DFT results

compound & space group & functional & result \\
\hline
Cr-Ni-Ir compound Cr$_{6}$NiIr$_{5}$ & Immm & r2SCAN meta-GGA & Cr spin moment magnitude (with SOC) 2.58 Bohr magnetons \\
Pd-Pt-Zn compound Pd$_{3}$Pt$_{12}$Zn & P4/mmm & r2SCAN meta-GGA & Pd spin moment magnitude (with SOC) 0.00 Bohr magnetons; Pt spin moment magnitude (with SOC) 0.00 Bohr magnetons; net spin magnetisation including spin-orbit coupling 0.00 μB per formula unit \\